formula, space group, case, functional, mean electron mass [m_e]
SrAl2O4, P21, "-1.5% biaxial strain in the (100) plane, other dimensions held", PBEsol, 0.41